compound & case & functional & remark & result \\
\hline
Cl at the coincidence interface of Cu(111) with O-terminated α-quartz SiO2(0001) & one solute atom per 0.66 nm², matched at 4:1 surface cells, rotated by 0°, SiO2 strained by 2.8% and 2.8% & DFT (r2SCAN) & this method missed its lab check; an idealized interface, with no sites tried inside the SiO2; the conductor would break within itself first; the bare oxygen-rich face may have a lower form & ΔW_sep per solute atom (Rice-Wang), solute on the Cu fracture surface, negative for embrittlement -2.78 eV; ΔW_sep (solute on the Cu fracture surface) -0.67 J/m^2 \\
carbon substituted for silicon at the (011) twin boundary in C54-structured TiSi2 & 1 solute atom per 1.13 nm², axes chosen with a < b < c & DFT (PBEsol) & not checked against measurements; the fracture surfaces are metastable & Rice-Wang change in work of separation per solute atom, solute at its most stable site on either fracture surface (negative if embrittling) -2.00 eV \\
F-segregated Rh(111)/TiN(001) coincidence interface & Γ = 1/1.00 atoms/nm², 16:11 interface supercell, twisted by 4.3°, TiN lattice strained 2.4% and -0.8% & RPBE & the same calculation in r2SCAN missed its lab check; an idealized interface, with no sites tried inside the TiN & ΔW_sep per solute atom (Rice-Wang), solute on the Rh fracture surface, negative for embrittlement -1.17 eV \\
B substituting for Si at the coincidence interface of tetragonal WSi2(110) with N-terminated TiN(111) & one solute atom per 0.71 nm², matched at 4:9 surface cells, rotated by 0.2°, TiN strained by 1.2% and 0.4% & RPBE & the same calculation in r2SCAN missed its lab check; an idealized interface, with no sites tried inside the TiN & Rice-Wang change in work of separation per solute atom, solute on the TiN fracture surface (negative if embrittling) 2.58 eV \\